First-principles data

N on C's site in 3C-SiC [F-43m] was studied in a hydrogen-like model (on r2SCAN's band mass) (remark: a hydrogen-like estimate), where its HSE06 donor ionization energy equals 0.04 eV and its HSE06-calculated depth ΔE of the deepest defect level from the closer of E_c and E_v equals 0.04 eV. A substitutional Cl impurity at the O site (ClO) in Ba3W2O9 [R-3c, no. 167] was studied in the study of a defect in HSE06 (with r2SCAN's lattice and size correction), where its HSE06 donor ionization energy equals 1.59 eV, its HSE06 acceptor ionisation energy of the defect, measured from the top of the valence band equals 3.91 eV and its HSE06-calculated depth ΔE of the deepest defect level from the closer of E_c and E_v equals 1.59 eV.